Simulation summary

mBEEF predicts that a Cu_Si center in cubic Mg2SiO4 (dimagnesium silicate) in Fd-3m (on 1 of 8 sublattice sites) has a cell spin magnetic moment of 3 μ_B and a maximum site-projected spin moment of 1.069 μ_B.
HSE06 gives a He_i^{0} center in orthorhombic Ca2CoNiN2 in Pmmm (24 atoms per supercell) (remark: doubtful) a cell spin magnetic moment of 4 μ_B and a maximum site-projected spin moment of 1.947 μ_B.
LDA gives a Cr_Fe center (site 1 of 2) in monoclinic Cs6Fe2O5 in Cm (on 1 of 4 sublattice sites) a cell spin magnetic moment of 2 μ_B and a maximum site-projected spin moment of 3.082 μ_B.
r²SCAN predicts that an As_S center (next to 2 Au) in monoclinic LaAuS2 in Pc (on 1 of 16 sublattice sites) has a cell spin magnetic moment of 1 μ_B.
r²SCAN+rVV10 gives a Fe_Mo center (next to 8 Mo) in cubic W3Mo5 in Im-3m (on 1 of 20 sublattice sites) (remark: doubtful) a cell spin magnetic moment of 3.26 μ_B.
HSE03 predicts that a Ti_Np center in rock-salt neptunium mononitride (on 1 of 16 sublattice sites) has a cell spin magnetic moment of 50.42 μ_B and a maximum site-projected spin moment of 2.877 μ_B.
LDA predicts that a Sb_Hf center (4-fold site) in monoclinic HfZrS3Te in P2/m (on 1 of 4 sublattice sites) (remark: doubtful) has a cell spin magnetic moment of 0.001 μ_B and a maximum site-projected spin moment of 0.000 μ_B.
r²SCAN predicts that a Ge_As center in monoclinic BaZrAs2O8 in C2/m (on 1 of 8 sublattice sites) has a cell spin magnetic moment of 1 μ_B and a maximum site-projected spin moment of 0.740 μ_B.
optB86b-vdW predicts that an Au_Pb center (site 2 of 2) in rhombohedral Pb2ZrTiO6 (lead zirconate titanate 50/50) in R3m (on 1 of 8 sublattice sites) has a cell spin magnetic moment of 0.996 μ_B and a maximum site-projected spin moment of 0.402 μ_B.
PBEsol+SOC gives a Va_Ga^{0} center in rhombohedral Mg2In3GaO8 in R-3m (56 atoms per supercell) a cell spin magnetic moment of 2.981 μ_B, a maximum site-projected spin moment of 0.273 μ_B and a magnitude of the largest atomic orbital magnetic moment of 0.001 μ_B.
WC predicts that a Cl_Se center (site 1 of 5) in trigonal Zn6Se5Te in P3m1 (dopant: Cl, 20%) (remark: doubtful) has a cell spin magnetic moment of 0.166 μ_B and a maximum site-projected spin moment of 0.084 μ_B.
vdW-DF-cx gives a P_S center in cadmium thiochromite thiospinel (dopant: P, 6.25%) a cell spin magnetic moment of 23 μ_B and a maximum site-projected spin moment of 2.882 μ_B.
r²SCAN+D3(BJ) predicts that Si substituting for Al (next to 1 C and 3 N) in Al6C3N2 in R-3m (1 in 24) (remark: doubtful) has a cell spin magnetic moment of 0.125 μ_B and a maximum site-projected spin moment of 0.004 μ_B.
LDA predicts that a neutral Cs vacancy (next to 2 As, 4 Ca, 4 Cs and 4 P) in Cs2Ca2PAs in P4mm (48-atom cell) (remark: doubtful) has a cell spin magnetic moment of 0.007 μ_B and a maximum site-projected spin moment of 0.001 μ_B.
HSE03 gives In substituting for Se (site 1 of 2) in SeS2 in P1 (1 in 12) (remark: doubtful) a cell spin magnetic moment of 1 μ_B.
r²SCAN gives a Va_N^{0} center (site 2 of 3) in orthorhombic Ca2MnWN4 in Pmn2_1 (32 atoms per supercell) a cell spin magnetic moment of 1 μ_B and a maximum site-projected spin moment of 4.000 μ_B.
AK13 gives an In_Co center (site 2 of 2) in triclinic Co2B2O5 (cobalt pyroborate) in P-1 (on 1 of 8 sublattice sites) a cell spin magnetic moment of 20 μ_B and a maximum site-projected spin moment of 2.741 μ_B.
MS0 predicts that an Al_i^{0} center in rhombohedral Al7P5As2 in R3m (56 atoms per supercell) (remark: doubtful: the moment doesn't fit the electron count, so bands are partly filled on this k-mesh) has a cell spin magnetic moment of 0.814 μ_B and a maximum site-projected spin moment of 0.040 μ_B.
WC gives an In_Co center in rhombohedral Sr3CoPtO6 in R-3c (on 1 of 4 sublattice sites) a cell spin magnetic moment of 8 μ_B and a maximum site-projected spin moment of 2.362 μ_B.
BLYP predicts that an Ir_Nb center in rhombohedral lithium metaniobate in R3c (on 1 of 8 sublattice sites) has a cell spin magnetic moment of 2 μ_B and a maximum site-projected spin moment of 1.054 μ_B.
PBEsol gives a Va_B^{0} center (next to 3 N) in orthorhombic B5N3P2 in Imm2 (70 atoms per supercell) (remark: doubtful: the cell isn't fully relaxed) a cell spin magnetic moment of 1 μ_B and a maximum site-projected spin moment of 0.188 μ_B.
PBEsol gives an As_C center in cubic AgBC4N4 (silver tetracyanoborate) in P-43m (on 1 of 16 sublattice sites) a cell spin magnetic moment of 1 μ_B and a maximum site-projected spin moment of 0.161 μ_B.
PBEsol predicts that a Sb_Sn center in tetragonal MgTl2SnTe4 in I-42m (on 1 of 4 sublattice sites) (remark: doubtful) has a cell spin magnetic moment of 0.490 μ_B and a maximum site-projected spin moment of 0.052 μ_B.
vdW-DF2 gives Ba substituting for La in SrLa2O4 in Fd-3m (1 in 8) a cell spin magnetic moment of 0.993 μ_B and a maximum site-projected spin moment of 0.189 μ_B.